MnFe2(PO4)2·2H2O in No. 2; r²SCAN+U; theoretical Eg^dir: 3.40 eV
CuLi3O2 in No. 72; r2SCAN; theoretical Eg^dir: 2.24 eV
F6HgNaRb2 in No. 87; HSE06; theoretical Eg^dir: 1.49 eV; theoretical fundamental gap including spin–orbit effects: 1.43 eV
Li2Se3U in No. 12; HSE06; theoretical Eg^dir: 2.06 eV
Cl6NaScSn in No. 163; HSE06; theoretical Eg^dir: 3.78 eV; theoretical fundamental gap including spin–orbit effects: 3.51 eV; theoretical direct gap Eg,dir with spin-orbit coupling included: 3.70 eV
Fr6NiO8Si2 in No. 2; r²SCAN+U; theoretical Eg^dir: 2.71 eV; theoretical fundamental gap including spin–orbit effects: 2.67 eV; theoretical direct gap Eg,dir with spin-orbit coupling included: 2.72 eV
Cu3In2O16P4 in No. 14; HSE06; theoretical Eg^dir: 3.76 eV
As2Cs4Pt in No. 166; HSE06; theoretical Eg^dir: 1.02 eV
Cm2GeCl2 in No. 164; r²SCAN+rVV10; theoretical Eg^dir: 0.40 eV
C24H24Cl2CuN8O10 in P-1; HSE06; theoretical Eg^dir: 3.37 eV
BaCr(BO3)2 in P-1; HSE06; theoretical Eg^dir: 1.90 eV
PuTaO6 in C2/m; r²SCAN+U; theoretical Eg^dir: 1.43 eV; theoretical fundamental gap including spin–orbit effects: 1.25 eV
CaCdPb2Te4 in No. 10; HSE06; theoretical Eg^dir: 0.80 eV; theoretical fundamental gap including spin–orbit effects: 0.00 eV
MgTe2Tl2 in No. 72; r²SCAN+rVV10; theoretical Eg^dir: 1.61 eV; theoretical fundamental gap including spin–orbit effects: 1.26 eV
Cs2F6MgZn in No. 166; r2SCAN; theoretical Eg^dir: 6.13 eV
As2O6PaRb in No. 148; HSE06; theoretical Eg^dir: 4.35 eV; theoretical fundamental gap including spin–orbit effects: 4.19 eV; theoretical direct gap Eg,dir with spin-orbit coupling included: 4.21 eV